Calculated properties

According to PBEsol+U, CaInVF6 in P312 has a largest on-site spin moment of 1.881 μ_B.

According to rVV10, an ultrathin sheet of HfZrNbS6 in P312 (1-layer slab) has an enthalpy of formation of -1.38 eV per atom.

According to r2SCAN, Fe25Ir2 in R3m (distant pair) has an electronic density of states near the Fermi level (within about 0.4 eV) of 0.909 states/eV per atom, a spin polarization P close to the Fermi level of -50.29 % and a largest on-site spin moment of 2.701 μ_B.

According to HSE06, the (100) surface of YRh2As2 in P4/nmm (8.3 Å film) has an electronic density of states near the Fermi level (within about 0.2 eV) of 0.280 states/eV per atom.